Compound  Symmetry  System  Theory  Remark  Result
perfect crystal of fcc Cu  -  pulled normal to (113) at 0 K with the lateral lattice held and no shear, in its smallest cell, which allows no slip, tension positive  GGA-PBEsol  -  σ$_n$ at ε = 18% 22.1 GPa; σ$_n$ at ε = 21% 23.1 GPa; σ$_n$ at ε = 24% 23.7 GPa; σ$_n$ at ε = 27% 24.0 GPa; σ$_n$ at ε = 30% 24.0 GPa; σ$_n$ at ε = 30.75% 24.0 GPa
zinc-blende InP  F-43m  vacancy of In, charge -2, spin 1/2, about C3v symmetry, nucleus: In with 4 P at 2.56 Å, 4.79 Å from the atom with the most spin, mean of 3 alike  HSE06 hybrid DFT  the isotropic part lacks core polarization  smallest-magnitude principal value of the ¹¹⁵In hyperfine tensor -12.7 MHz; A(¹¹⁵In) principal value (second largest in magnitude) -12.9 MHz; largest-magnitude principal component of the indium-115 hyperfine interaction -13.9 MHz
a-InGaZnO$_4$ at a low density of 5.53 g/cm³  -  O atom (bonded to 3 In and 1 Ga at 1.97 to 2.34 Å), defect-free, quenched sample 5  LAK on r2SCAN geometries  such values missed their lab check; a learned potential made the glass  ¹⁷O quadrupole coupling constant (C_Q) 1.98 MHz
α-AlF$_3$ (11$\bar{2}$0) surface  -  reaction Al* + 3 F* + SiCl4(g) → Al vacancy + AlF2Cl(g) + SiFCl3(g) at a top Al atom (originally bonded to 5 F), 1.39 nm² cell  r2SCAN+rVV10  this method missed its lab check on which materials etch  total reaction energy per atom removed 3.95 eV